Calculated properties

crystal & system & method & remark & piezoelectric stress coefficient e$_{33}$ [C/m²] \\
\hline
wurtzite AlN with B on 16.7% of the cation sites & (0001) film at -1% biaxial strain, one quasi-random Al40B8N48 cell, single domain & r²SCAN & not checked against measurements; functionals disagree widely & 0.59 \\
wurtzite ZnS with Ca on 16.7% of the cation sites & stress-free, one quasi-random Zn40Ca8S48 cell, single domain & r²SCAN+rVV10 & not checked against measurements; functionals disagree widely & 0.85 \\